Cd₄ZnTe₅ [Imm2] | r²SCAN (remark: doubtful: it includes the strain energy of another functional's geometry) | heat of formation: -0.56 eV/atom
spinel ZnIn2O4 [Fd-3m] | SevenNet-0 (machine-learned potential) | heat of formation: -1.55 eV/atom
InGaSe₂ [P-3m1] | PBE+D3(BJ) | heat of formation: -0.50 eV/atom
B3 zinc(II) oxide | PBEsol+D3 | heat of formation: -1.55 eV/atom [observed: ZnO (zincite, P63mc): formation enthalpy -348.28 kJ/mol (298 K)]
Mg₂Cd₂HgTeSe₄ [C2] | vdW-DF-cx (remark: doubtful: it includes the strain energy of another functional's geometry) | heat of formation: -0.72 eV/atom
AlB₃Sb₃As [R3m] | r²SCAN (remark: doubtful: it includes the strain energy of another functional's geometry) | heat of formation: 0.31 eV/atom
Ga8P7Sb [Cm] | SevenNet-0 (machine-learned potential) | heat of formation: -0.37 eV/atom
MnFe₄B₂Si [I4/mcm] | GGA-PBEsol | heat of formation: -0.41 eV/atom
monoclinic indium digermanate | r²SCAN | heat of formation: -1.84 eV/atom
CdS [P63mc] | GGA-PBEsol (remark: doubtful: it includes the strain energy of another functional's geometry) | heat of formation: -0.61 eV/atom [observed: CdS (α (hexagonal), P63mc): formation enthalpy -162 kJ/mol, or -0.84 eV/atom (298 K)]
HfZrTaS₆ [Cm], free-standing 2D crystal, thickness 1 layer | optB88-vdW (remark: doubtful: it includes the strain energy of another functional's geometry) | heat of formation: -1.51 eV/atom
Mo2NiB2 [Immm] | LDA | heat of formation: -0.54 eV/atom
MoW₂Fe₃Ge₂ [Pmmm] | rSCAN (remark: doubtful: it includes the strain energy of another functional's geometry) | heat of formation: 0.17 eV/atom
K2TaNbO6 [Fm-3m] | MACE-MPA-0 (machine-learned potential) | heat of formation: -2.71 eV/atom
tetradymite-type Sb₂SeTe₂ [R-3m] | PBE+D3(BJ) | heat of formation: -0.20 eV/atom
CaPt3O4 [Pm-3n] | MACE-MPA-0 (machine-learned potential) | heat of formation: -1.19 eV/atom
Hf4ZrSe10 [C2/m] | rev-vdW-DF2 | heat of formation: -1.35 eV/atom
Ba3SrZr4O12 [Pm] | SevenNet-l3i5 (machine-learned potential) | heat of formation: -3.23 eV/atom
wurtzite indium(III) nitride | LDA | heat of formation: -0.21 eV/atom [observed: formation enthalpy -4.2 kcal/mol (298 K)]
MnCoP [Pnma] | MACE-MPA-0 (machine-learned potential) | heat of formation: -0.67 eV/atom
AlIn₂BN₄ [Cm] | GGA-PBE | heat of formation: -0.20 eV/atom
ZrNiSi₂ [Pmn2₁] | SevenNet-l3i5 (machine-learned potential) | heat of formation: -0.65 eV/atom
KRb₃Se₂Br₆Cl₆ [R3m] | PBE+D3(BJ) | heat of formation: -1.22 eV/atom
Mg₃Au [P6₃/mmc] | PET-OMAD-S (machine-learned potential) | heat of formation: -0.39 eV/atom
Ru₂GeSi [Pmn2₁] | PET-OMAD-S (machine-learned potential) | heat of formation: -0.46 eV/atom
YTaMo₄ [F-43m] | MACE-MPA-0 (machine-learned potential) | heat of formation: 0.08 eV/atom
MgPb₄SnSe₂S₄ [Pm] | PET-OMAD-S (machine-learned potential) | heat of formation: -0.64 eV/atom
MgCdZn₂Sn₂O₈ [C2/m] | GGA-PBEsol | heat of formation: -1.61 eV/atom
Pb₄SnSe₃Te₂ [R3m] | GGA-PBE | heat of formation: -0.47 eV/atom
Ga₃Al₂P₂As₃ [Imm2] | PET-OMat-S (machine-learned potential) | heat of formation: -0.43 eV/atom
GeSb2Se4 [R3m], sheet, 1 layer | PET-MAD-S 1.6 (machine-learned potential) (remark: doubtful: it includes the strain energy of another functional's geometry) | heat of formation: -0.20 eV/atom
Li₂PdO₂ [Immm] | MACE-MPA-0+D3(BJ) (machine-learned potential) | heat of formation: -1.51 eV/atom